RPBE ΔSCF on r2SCAN+rVV10 geometries gives a surface Ru atom (bonded to O and 9 Ru, and to Cl of the adsorbate; 1.1 Å below the adsorbate-free surface's top heavy atom; one of 3 alike) beside reacted ClF3 (split into Cl (on Ru) and 3 × F (on Ru)) on Ru(0001), with a quarter layer of O in hcp hollows (2×2) (coverage 0.99 per nm²) (remark: its lab check passed, but had no case like this; other products may be lower) a core-level Ru 3d5/2 binding energy (from the Fermi level, calibrated to one measured line) of 280.20 eV and a core-level Ru 3d5/2 binding-energy shift (relative to the substrate's own line) of 0.21 eV.